Crystal & Space group & System & Method & Remark & Result \\
\hline
NaAuIn2 & Cmcm & r2SCAN structure, axes a < c < b & PBEsol + Boltzmann transport with a constant mean free path & the same calculation in r2SCAN missed its lab check; the mean Hall coefficient's sign depends on the scattering that is assumed & ordinary RH (B ∥ a, B → 0, 295 K) -1.54 ×10⁻¹⁰ m³/C; ordinary low-field Hall coefficient RH for B ∥ b at 295 K (negative for electrons) 1.95 ×10⁻¹⁰ m³/C; normal Hall coefficient at 295 K in a weak magnetic field parallel to c (negative for n-type conduction) 1.57 ×10⁻¹⁰ m³/C; orientationally averaged weak-field ordinary Hall coefficient at 295 K 0.661 ×10⁻¹⁰ m³/C \\
MoCl5 on the Si(100)-(2×1):Cl surface, one Cl on every dimer atom & - & adsorbed as the whole molecule, 0.85 per square nanometre & HSE06-D3//r2SCAN+rVV10 & not checked against measurements & adsorption energy, negative when adsorption is favourable -0.52 eV \\
gas-phase reaction MoO2Cl2 + SiH3N(CH3)2 → MoO2(N(CH3)2)Cl + SiH3Cl & - & - & ωB97X-D3(BJ) & - & change in entropy from reactants to products at 298 K and 1 bar -10.6 J/(mol K); ZPE contribution to the enthalpy of reaction -0.3 kJ/mol \\
amorphous multicomponent oxide with In, Ga and Zn cations in a mole ratio of 4:2:3 & - & In atom (bonded to 6 O; 2.66 Å from the defect) at interstitial H (charge +1; as a hydroxyl; nearest metals Ga at 2.4 Å, In at 2.7 Å, Ga at 2.8 Å, In at 2.8 Å and In at 2.8 Å) & LAK on r2SCAN geometries & such values missed their lab check, which had only other elements; a learned potential made the glass & indium-115 quadrupolar coupling C_Q -144 MHz \\
a-Al2O3 with a surface OH coverage of 7.2 per nm² & - & MoCl5 adsorbed on a full inhibitor layer of (dimethylamino)trimethylsilane (bound by SiMe3(NMe2) + H* → SiC3H9* + C2H7N; 2.7 per nm²), less one molecule per cell,, in-plane cell area 1.11 nm² & r2SCAN+rVV10 & one patch of a glass that a learned potential made; the slab has a lower form & d(Cl_ads–H_surf), shortest 2.11 angstrom; d(Mo_ads–O_surf), shortest 2.12 angstrom; height of the precursor Mo atom above the topmost heavy atom of the undisturbed layer -1.2 angstrom; net Bader charge of the adsorbed molecule -0.20 e \\
Al-substituted rutile TiO2 (8-f.u. supercell, 2 Al_Ti, 1 oxygen vacancy) & - & lowest-energy configuration found, (100) film under -1% biaxial strain, space group P1 & r2SCAN+rVV10 & not checked against measurements & mean Al–X distance (X = bonded atom) 1.868 angstrom; smallest nearest-neighbor distance around Al 1.776 angstrom; ECoN(Al) 5.4; maximum Al displacement from the ideal position 0.28 angstrom; mean Ti–X distance (X = bonded atom) 1.922 angstrom; smallest nearest-neighbor distance around Ti 1.746 angstrom \\
zinc-blende indium(III) arsenide & F-43m, #216 & tantalum incorporated on the indium sublattice (Ta_In), defect charge +2, concentration 1e20 cm⁻³, carrier-phonon scattering not included & r2SCAN + T-matrix and Boltzmann transport & this method missed its lab check on dopants that give free carriers; the defect's scattering is probably a little low; the change in the bonds probably reaches beyond the atoms calculated; the host's gap nearly or wholly closes in this functional & lattice thermal conductivity reduction at 300 K 44 %; 1/κ_defective − 1/κ_pristine at 300 K 32 m K/kW \\
beta-silicon carbide & - & titanium incorporated on the carbon sublattice (Ti_C) & r2SCAN with HSE06 band edges & a lower state may be missing; such peaks were too low in GaN; this method missed its lab check on levels & PL peak position for radiative hole capture by the +1 charge state 1.57 eV \\
monoclinic hafnia & P21/c, #14 & oxygen–oxygen complex (O_i–O_i), charge -1, spin 1/2, about C1 symmetry, nucleus: O with 2 O at 2.01 to 2.27 Å and 3 Hf at 2.09 to 2.36 Å, part of the defect and with the most spin & PBEsol on HSE06 geometries & this charge is never the stable one & ¹⁷O A_iso -37.2 MHz; ¹⁷O dipolar hyperfine coupling T (A∥ = a_iso + 2T) -81.4 MHz; ¹⁷O nuclear quadrupole coupling e²Qq/h -6.63 MHz; local spin population from Voronoi analysis 0.506 electrons \\
diamond-cubic germanium & - & substitutional hydrogen atom (H_Ge), -3 charge state, H relaxes to an interstitial-like position next to the vacated site, phonon scattering by free carriers not included & PBEsol (partly with r2SCAN force constants) + T-matrix and Boltzmann transport & the same calculation in r2SCAN missed its lab check on dopants that give free carriers; rough, as its electronic state depends on the k-points; the host's gap nearly or wholly closes in this functional; rough, as an atom is too loosely held to be harmonic; sensitive to a small gap between the defect's levels & lattice thermal conductivity (LTC) with 1 × 10^17 defects/cm^3 at T = 300 K 49.4 W/mK; lattice thermal conductivity κL (300 K, 1e18 defects/cm³) 46.0 W/mK; lattice thermal conductivity (LTC) with 1 × 10^19 defects/cm^3 at T = 300 K 33.0 W/mK; phonon thermal conductivity at 300 K and a defect density of 1 × 10²⁰ cm⁻³ 14.1 W/mK \\
GeS2 (amorphous) & - & reaction Ge-S + HF → Ge-F + H-S of one molecule with one Ge-S bond, encounter complex before reaction at one typical 2.27 Å bond, first shell of attacked Ge: 4 S, of departing S: 2 Ge, angle at S 82° & r2SCAN+rVV10 & a learned potential made the glass & q_Bader(attacked Ge) 1.37 e; AIM charge on the departing sulfur atom -0.77 e; partial charge (Bader) on the molecule's F -0.79 e; Bader charge on the transferred H atom 0.71 e \\
O inserted interstitially at a Σ3 symmetric tilt grain boundary in BCC W (boundary plane (111), tilt axis [1-10]) & - & boundary decorated with one O atom per 0.17 nm², elongated along its normal at 0 K with the cross-section held fixed, bicrystal cell of 30 sites, smallest width 4.5 Å, interboundary distance 14 Å & PBEsol & not checked against measurements; usually a few % past an instability & peak normal stress σ_max in an ab initio tensile test 22.8 GPa \\